Crystal; Symmetry; Case; Theory; Volume [Å³/atom]
SrMoF6 (strontium molybdenum fluoride); P312, #149; +0.8% (11-20) biaxial strain; GGA-PBEsol; 17.0